Computed values

## pristine Rh(111), surface Rh atom (bonded to 9 Rh, and to Mo of the adsorbate; 0.1 Å above the adsorbate-free surface's top heavy atom; one of 3 alike) beside the adsorbed product of the step MoO2Cl* → MoO2* + Cl* (earlier: MoO2Cl2 dissociates at its bond to Cl), adsorbed at an areal density of 1.01/nm²
RPBE ΔSCF on r2SCAN+rVV10 geometries results
remark: its lab check passed, but had no case like this; the product may have lower forms
EB(Rh 3d5/2) (EF = 0, calibrated to one experimental line): 307.07 eV
Rh 3d5/2 BE shift from the substrate signal: -0.15 eV